Calculated properties

amorphous InGaZnO4 (cooled at 3 K/ps), O atom (neighbours Ga at 1.88 Å (which has 4 O), Ga at 2.00 Å (5 O), In at 2.18 Å (5 O), In at 2.28 Å (5 O); 2.24 Å from the defect) at an O vacancy (charge 0; the missing O was bonded to 3 In; nearest metals In at 1.7 Å, In at 2.1 Å, In at 2.4 Å, Ga at 2.9 Å and Ga at 3.5 Å), 1 eV broadening, energy scale calibrated to ZnO's measured peak by r²SCAN with a full core hole (remark: such values missed their lab check; a learned potential made the glass) => rising-edge energy at 0.25 Mb in the O K-edge absorption spectrum 531.98 eV, center of mass of the O K-edge XAS spectrum between 528 and 548 eV 538.59 eV, X-ray absorption peak energy Ep (O K edge, 1st of 4 peaks) 534.3 eV, E_peak (O K-edge XAS, 2nd of 4 peaks) 536.7 eV, E_peak (O K-edge absorption, peak 3 of 4) 538.3 eV, X-ray absorption peak energy Ep (O K edge, 4th of 4 peaks) 541.9 eV